ScAlNb2O8 (C222)
functional: HSE06
theoretical minimum direct band gap: 3.209 eV

MoS2Te2W (P3m1, trigonal), at 2 GPa
functional: rev-vdW-DF2
remark: doubtful: the gap is so narrow that the bands may be crossed or inverted
theoretical minimum direct band gap: 1.313 eV

SrAl2HfO6 (R32)
functional: r2SCAN
theoretical minimum direct band gap: 4.229 eV

GaInN3Sc (P3m1, trigonal), +2.25% uniaxial strain along [1-100]
functional: GW (G₀W₀@PBE)
theoretical minimum direct band gap: 1.210 eV